Computed values

mTASK run on MgTiGa2 [P4/mmm], +1.6% uniaxial strain along [001] finished: average DOS within approximately ±0.2 eV of the Fermi level = 0.323 states/eV per atom, mean carrier speed at the Fermi energy = 5.903 10⁵ m/s